Computed values

elementary step SiCl4* → SiCl3* + Cl* on CoSi(100) (Co/Si termination, CO precoverage 3.4 nm⁻²), A = 1.17 nm² by harmonic transition-state theory on r2SCAN+rVV10//rev-vdW-DF2 (remark: the same calculation in rev-vdW-DF2 missed its lab check on clean surfaces' barriers; any barrier to entering the layer is left out; DFT didn't follow the whole path; the slab's lower magnetic state isn't used; may be too fast, as any rise to the separated fragments isn't counted) → log10 of the reaction probability per collision from the gas (300 °C, if the layer doesn't block it) -0.6
gas-phase formation of Ge(OCH3)4 and H2 from GeH(OCH3)3 and CH3OH by protonolysis by ωB97M-V//ωB97X-D3(BJ) → Eckart tunneling factor at the highest transition state (100 °C) 4.1, Eckart tunneling factor at the highest transition state (200 °C) 2.2, Eckart tunneling factor at the highest transition state (300 °C) 1.7, Eckart tunneling factor at the highest transition state (400 °C) 1.4